Simulation summary

At the r2SCAN+D3(BJ) level, Pt3 Se6 Te2 V1 (space group P3m1) (+2% uniaxial strain along [11-20]) shows a net magnetization of 0.1 Bohr magnetons per atom.
At the r2SCAN meta-GGA level, ytterbium cobalt oxide (YbCo₂O₄) (space group P2/m) (remark: 4f moments left out) shows a mean density of states in a window of roughly ±0.4 eV centred on E_F of 0.565 states/eV per atom and a highest spin magnetic moment among all atomic sites of 2.561 μB.
At the r2SCAN meta-GGA level, K2PbCl4 (space group C2/m) (-0.8% biaxial strain in the (001) plane) shows a V/N of 31 Å³/atom.
At the TASK level, rock salt zinc(II) oxide (-1.5% uniaxial strain along [111]) (remark: doubtful) shows a reciprocal of the direction-averaged inverse hole effective mass of 0.794 m0. In experiments on unstrained ZnO (P63mc), the hole mass is 0.59 m_e (overall value).
According to mBEEF, Ge1 Pb7 Sn8 (space group P4̄) has a theoretical E_g of 0.0 eV.
According to SG4, In5N3As2 (space group R3m) (remark: doubtful: it includes the strain energy of another functional's geometry) has a formation energy of 0.2 eV/atom.
According to DFT (PBEsol), intermetallic Hf₄MnPd₃ (space group P4/mmm) (on the lattice of Ti4MnPd3) has an elastic stiffness constant C44 of 107.4 GPa.
At the DFT (PBEsol) level, wurtzite manganese(II) sulfide (at 1 GPa) (remark: not the ground state) shows a mean density of states in a window of roughly ±0.2 eV centred on E_F of 0.544 states/eV per atom, a Fermi velocity averaged over the Fermi surface of 1.982 10⁵ m/s, a spin polarization P close to the Fermi level of -45.41 %, a highest spin magnetic moment among all atomic sites of 4.235 μB, a MAE per atom (> 0 for easy axis) of -0.010 meV/atom and a magneto-crystalline anisotropy energy (MAE) per volume (positive values favour an easy axis) of -0.080 MJ/m³. Experiment gives MnS (wurtzite, P63mc) at ambient pressure an ordered moment of 5 μB (for Mn).